DFT results

A phosphorus dopant on an oxygen site (P_O) in monoclinic hafnium(IV) oxide (P21/c, no. 14) (on the O site with 3 Hf neighbours at a mean 2.08 Å, net spin 0 μB at charge +5 and 1 μB at charge +4, in a metastable form at charge +4) was studied in r2SCAN + one-dimensional multiphonon theory with HSE06 coupling (remark: it has rearranged away from the named sites; one charge is never the lowest (negative U); other routes probably dominate; such values missed their lab check badly, and real capture can be far faster), where its electron trapping cross-section at room temperature, direct multiphonon mechanism, trap charge +5 before capture equals 4.6e-17 cm².